DFT results

| formula | symmetry | case | functional | result | measured |
|---|---|---|---|---|---|
| vanadium tungsten oxide VW6O12 | P1 | - | r2SCAN | maximum atomic magnetic moment μ_max 1.99 μB; net magnetization 0.00 T; energy gain of the FM state over the most stable alternative spin configuration -4 meV per magnetic atom | - |
| tungsten iridium boride W2IrB2 | Immm | - | r2SCAN | modulus of elasticity in shear 177 GPa; tensile modulus 454 GPa | - |
| LiSbO2(100) slab | P2_1/c | - | r²SCAN+rVV10 | γ_surf 0.18 J/m^2 | - |
| Be2Mn2Al3Rh5Se16(101) slab | P2/m | - | r2SCAN | γ_surf 0.70 J/m^2 | - |
| Nb5SiSb2 | Cmcm | - | r²SCAN+rVV10 | E_form -0.34 eV per atom | - |
| vanadium molybdenum oxide V2Mo2O11 | R-3m | - | r2SCAN | high-frequency dielectric constant ε_∞ 7.39 | - |
| Rb6PtGe2O2S6 | P2_1/c | - | rev-vdW-DF2 | total magnetic moment per atom 0.00 Bohr magnetons per atom | - |
| α-Li2O | - | - | r2SCAN | calculated density 2.08 g/cc; signed distance to the hull of all other phases (positive above) -734 meV per atom; atomisation energy per atom 3.98 eV per atom | density = 2010 kg/m³ (298 K, theoretical density), cohesive energy = 4.04 eV per atom (cubic, atomization enthalpy at 298 K, thermochemical cycle) |
| calcium gadolinium thorium arsenide CaGd2ThAs4 | I4/mmm | - | r2SCAN | bulk modulus K 76 GPa | - |
| lead molybdenum oxide PbMoO4 | P2_1/c | - | HSE06 | calculated energy gap 3.68 eV | - |
| CsB3Se5 | P2_1 | - | r²SCAN+rVV10 | calculated density 3.97 g/cc; atomisation energy per atom 4.13 eV per atom | - |
| scandium zirconium niobium nitride Sc7ZrNb2N10 | R-3m | spin-orbit: if heavy | r2SCAN | electrical resistivity of a square nanowire 8 nm wide at room temperature (r2SCAN, with any SOC correction) 64.2 μΩ cm | - |
| α-As2Te3 | C2/m | - | r²SCAN+rVV10 | E_form -0.01 eV per atom | formation enthalpy = -37.656 kJ/mol (298.15 K) |
| wolframite-type InVO4 | P2/c | - | r2SCAN | calculated Kane parameter E_p for the transition across the lowest direct bandgap 0.32 eV | - |
| AlSi3C3N | P3m1 | temperature: 300, grain: 20 | HSE06 | BTE-predicted c-direction phonon thermal conductivity κ_ph at room temperature in HSE06 205.59 W/(m K) | - |
| half-Heusler HfRhSb | F-43m | - | r²SCAN with the gap of HSE06, with independent particles | film k at 365 nm 2.67; real part of the film's complex refractive index at 365 nm 4.37 | - |
| PbMg4GeV2O12 | I2_12_12_1 | - | r2SCAN | signed distance to the hull of all other phases (positive above) 40 meV per atom | - |
| barium erbium platinum oxide BaEr2PtO5 | Pnma | - | r2SCAN | bulk modulus K 122 GPa | - |
| GaSbO4 | I41md | temperature: 300, bands: hse06, carriers: electrons, doping: 19 | AMSET (r²SCAN's bands fitted to HSE06's, with spin-orbit coupling) | Seebeck coefficient calculated with AMSET at room temperature and an electron concentration of 10¹⁹ cm⁻³ -116 μV/K; (S²σ)_max (n-type, T = 300 K, AMSET) 3.7 μW/(cm K²); peak n-type thermoelectric power factor S²σ at room temperature along the most favorable axis, from AMSET 4.3 μW/(cm K²); AMSET peak σS² along the most favourable axis divided by σS² along the least favourable axis at equal n-type doping and 300 K 1.3; zT_max (n-type, 300 K, assumed κ_lat) 0.10 | - |
| Sb2TeS2 | Pnma | - | r²SCAN+rVV10 | bulk modulus K 19 GPa | - |
| BN | P63/mmc | carriers: holes | PBEsol, with HSE06's band energies | acoustic-phonon share of the inverse hole mobility 1/μ_h (nearest 5%) 60 %; HSE06 valence-band density-of-states mass 6.37 mₑ | - |
| HfZrSe2 | P-6m2 | - | r2SCAN | bulk modulus K 131 GPa | - |
| cesium nickel telluride CsNi2Te2 | I4/mmm | - | r2SCAN | volume 27.1 Å^3/atom | - |
| lithium scandium iridium antimonide LiScIrSb | F-43m | (210)-oriented surface | r2SCAN | γ_surf 1.27 J/m^2 | - |